Within rev-vdW-DF2, the band of the Ge-H stretch of GeH bonded to three Si (one mode per cell) at the reacting site before the step H* + H* → H2(g) (at two bonded surface atoms (Si-H and Ge-H)) on (110)-oriented Si with H surface termination (cell area 1.3 nm²) is found to have an average bond length for the stretching mode of 1.555 Å.
The band of the Si-O stretch of OH bonded to Si (mixed with the motion of the slab's own bonds; bend of OH bonded to Si; the lower in wavenumber of 2 such; 3 modes per cell) at the reacting site after the step O-H* + HfCl4 → O-HfCl3* + HCl on a-SiO2 (4.1 OH/nm²) (cell area 1.5 nm²) was studied in PBEsol (remark: one small patch, and a learned potential made the glass; the product may have lower forms), where its average bond length for the stretching mode equals 1.614 Å.